When C6H12N5NaO5 (space group P-1) is calculated with r²SCAN+rVV10, the shear modulus is 7.3 GPa, the Young's modulus is 19.8 GPa, the Poisson ratio is 0.35, the density is 1.61 g/cm³, the hydrostatic bulk modulus is 18.5 GPa and the universal anisotropy index is 8.7.
When Co<sub>3</sub>Se<sub>4</sub>O<sub>10</sub>Cl<sub>2</sub> (space group C2/m, No. 12) is calculated with HSE06, the sizes of the largest moments within atomic spheres (Co) is 2.63 μB.
We ran r²SCAN on intermetallic La<sub>2</sub>Ir<sub>4</sub>ZnGa<sub>3</sub> (space group P-4m2, No. 115) and found that its shear modulus is 41.0 GPa, its Young's modulus is 112 GPa, its Poisson ratio is 0.37, its density is 11.6 g/cm³, its hydrostatic bulk modulus is 143 GPa and its universal anisotropy index is 0.19.
We ran r²SCAN+rVV10 on RbBaGaTe<sub>3</sub> (rubidium barium gallium telluride) (space group Cmcm, No. 63) and found that its calculated band gap is 0.71 eV.
When NH<sub>4</sub>CdCl<sub>3</sub> (space group Pnma, No. 62) is calculated with r²SCAN+rVV10, the electrons per atom (filled shells, N 2p) is 4.2, the band centre from the valence band top (filled shells, N 2p) is -7.20 eV, the electrons per atom (filled shells, H 1s) is 0.5, the band centre from the valence band top (filled shells, H 1s) is -7.20 eV, the electrons per atom (filled shells, Cd 4d) is 10 and the band centre from the valence band top (filled shells, Cd 4d) is -6.31 eV.
When SbClF<sub>3</sub> (space group Pm, No. 6) is calculated with r²SCAN+SOC, the r2SCAN gap with the coupling is 3.26 eV.
When intermetallic La<sub>3</sub>Ag<sub>3</sub>Au<sub>2</sub> (space group P-62m, No. 189) is calculated with r²SCAN, the resistivity times mean free path along worst axis is 18.7 ×10⁻¹⁶ Ω m².
We ran r²SCAN on intermetallic Hf<sub>4</sub>AgIn (space group Cmmm, No. 65) and found that its elastic constant (C44) is 71.2 GPa, its elastic constant (C55) is 81.8 GPa and its elastic constant (C66) is 72.6 GPa.
We ran r²SCAN on neodymium vanadate (NdVO<sub>4</sub>) (space group I4<sub>1</sub>/amd, No. 141) and found that its distance to the next valence band is 0.00 eV.
We ran r²SCAN on intermetallic YPd<sub>8</sub>In<sub>2</sub> (space group C2/m, No. 12) and found that its mean Bader charge (Y) is 1.75 e, its mean Bader charge (Pd) is -0.40 e and its mean Bader charge (In) is 0.74 e.
When Rb<sub>2</sub>Cd<sub>2</sub>InCl<sub>7</sub> (rubidium cadmium indium chloride) (space group I4/mmm, No. 139) is calculated with r²SCAN+rVV10, the distance to the next valence band is 0.17 eV.
We ran r²SCAN shifted to the HSE06 gap on the cesium manganese hydride Cs2MnH6 (space group P6_3mc, #186) and found that its onset of direct absorption at 1 per μm is 4.41 eV, its calculated onset above band gap is 0.05 eV, its onset of direct absorption at 10 per μm is 4.44 eV, its direct absorption at 589 nm is 0.00 per μm and its efficiency of an ideal solar cell 0.5 μm thick by direct absorption is 0.0 %.